| Compound | Space group | Functional | Plasma energy ħω_p [eV] | RMS Fermi velocity [×10⁵ m/s] | ρ0 × λ [×10⁻¹⁶ Ω m²] | Lowest Drude plasma frequency [eV] | ωp,max [eV] | Electrical resistivity times electron mean free path (ρ·λ) for transport along the best axis [×10⁻¹⁶ Ω m²] |
|---|---|---|---|---|---|---|---|---|
| orthorhombic Ca4PdCu3 | Pmm2 | r2SCAN meta-GGA | 4.09 | 6.09 | 18.9 | 2.94 | 5.18 | 12.2 |
| tetragonal Ba2Ag3ZnGa4 | P-4m2 | r2SCAN meta-GGA | 4.37 | 5.36 | 15.3 | 3.04 | 4.90 | 11.8 |
| Hf3Co8In | P3m1 | r2SCAN meta-GGA | 2.43 | 1.79 | 17.2 | 2.37 | 2.54 | 16.1 |
| orthorhombic Mn2Cu2Al3 | Cmmm | r2SCAN meta-GGA | 3.66 | 4.50 | 17.7 | 2.59 | 4.57 | 12.2 |
| orthorhombic MoFe6Al5 | Cmmm | r2SCAN meta-GGA | 2.25 | 2.14 | 22.5 | 1.60 | 2.53 | 17.8 |
| monoclinic Y4GaSbTe2 | P2/m | r2SCAN+rVV10 | 2.11 | 4.40 | 52.8 | 1.95 | 2.27 | 43.8 |
| triclinic Pd13B2 | P-1 | r2SCAN meta-GGA | 4.20 | 3.59 | 12.3 | 3.83 | 4.46 | 11.0 |
| tetragonal ordered Ga0.25Al0.75 | I4/mmm | r2SCAN meta-GGA | 12.18 | 16.0 | 5.49 | 11.83 | 12.34 | 5.38 |
| monoclinic Zr2Cr4Zn3C3 | C2/c | r2SCAN meta-GGA | 1.33 | 1.42 | 44.6 | 1.27 | 1.43 | 40.4 |
| TiPdZn | P63/mmc | r2SCAN meta-GGA | 3.61 | 4.00 | 16.0 | 3.29 | 3.76 | 14.3 |
| Ti5B2Sb | I4/mcm | r2SCAN meta-GGA | 2.22 | 1.80 | 20.6 | 2.14 | 2.27 | 20.2 |
| SrIrAl4 | Pmma | r2SCAN meta-GGA | 3.84 | 6.20 | 22.0 | 3.14 | 4.43 | 17.3 |
| monoclinic La3Si2O | C2/c | r2SCAN meta-GGA | 1.84 | 2.47 | 37.9 | 1.39 | 2.05 | 31.1 |
| tetragonal ZrNbGe2Sb2 | P4mm | r2SCAN meta-GGA | 3.10 | 5.11 | 27.6 | 1.63 | 3.62 | 20.6 |
| Ga3Al5 | Fmmm | r2SCAN meta-GGA | 11.82 | 15.4 | 5.63 | 11.65 | 11.93 | 5.55 |
| tetragonal ScPd14In | P4/mmm | r2SCAN meta-GGA | 4.06 | 3.33 | 11.7 | 3.59 | 4.28 | 10.7 |